Boltzmann equation in r²SCAN predicts that Ca<sub>2</sub>Mn<sub>3</sub>O<sub>8</sub> [R-3m] (temperature: 300) (remark: without scattering by spins) has a lattice thermal conductivity (κ<sub>xx</sub> + κ<sub>yy</sub> + κ<sub>zz</sub>)/3 at 300 K (r2SCAN, BTE) of 20.49 W/(m·K), a smallest principal value of the lattice thermal conductivity tensor at 300 K calculated with the r²SCAN functional of 16.0 W/(m·K) and a κ<sub>L</sub>,max/κ<sub>L</sub>,min at 300 K (r2SCAN, BTE) of 1.42.

r²SCAN+U predicts that TiV2O4 [Fd-3m] has a K<sub>0</sub> of 181 GPa.